Zr2SO3I4 (P1) was studied in PBE0 (remark: doubtful: it includes the strain energy of another functional's geometry), where its mixing energy relative to ZrS2I2 and ZrO2I2 in the P-1 structure equals -33.97 meV/atom.
Within r²SCAN+SOC, Co(Ga) in rock-salt gallium mononitride (25% Co substitution) (remark: doubtful: the moment doesn't fit the electron count, so bands are partly filled on this k-mesh) is found to have a total spin moment per cell of 0.866 Bohr magnetons, a largest atomic spin magnetic moment of 1.029 Bohr magnetons and a largest orbital moment magnitude on any atom of 0.045 Bohr magnetons.
Sb(Se) (next to 3 Cu and 1 Ge) in orthorhombic copper germanium selenide (Imm2) (1-in-15 replacement) was studied in HSE06, where its electronic density of states near the Fermi level (within about 0.4 eV) equals 0.129 states/eV per atom.
Within HSE06, the (010) Pb4SnSe2Te3 surface (C2/m) (thickness t = 8.9 Å) is found to have an electron affinity χ of 3.55 eV.
Li3PSSe3 (Cm) was studied in r²SCAN, where its harmonic mean of the directional hole effective masses equals 1.114 mₑ.
NbNiCuAl intermetallic (F-43m) was studied in GGA-PBEsol (remark: without LO-TO splitting), where its ω_max(Γ) equals 289 1/cm.
Ag3CuZn12 intermetallic (P4/mmm) was studied in LDA, where its electronic density of states near the Fermi level (within about 0.4 eV) equals 0.282 states/eV per atom.
Within r²SCAN, TiNb (P4/mmm) is found to have a volume of 17.5 A^3/atom.
Within HSE06, Ga(Ta) in rock-salt tantalum(IV) carbide (Fm-3m) (1-in-27 replacement) is found to have an electronic density of states near the Fermi level (within about 0.4 eV) of 0.227 states/eV per atom.
Within r²SCAN, Hf substituting for Sn in NiAs-type PtSn (P63/mmc) (1 in 16) is found to have an electronic density of states near the Fermi level (within about 0.4 eV) of 0.333 states/eV per atom.
Within WC, a neutral Pd vacancy in SrMgPdSi2 (I-4m2) (25-atom cell, from the pure elements) (remark: doubtful: it includes the strain energy of another functional's geometry) is found to have a defect formation enthalpy ΔHf of 2.35 eV.
Within LDA, Zr(Bi) (site 1 of 2) in Sr2Bi2O5 (strontium bismuth oxide) (P21/m) (1-in-8 replacement) (remark: doubtful) is found to have a total spin moment per cell of 0.226 Bohr magnetons and a largest atomic spin magnetic moment of 0.022 Bohr magnetons.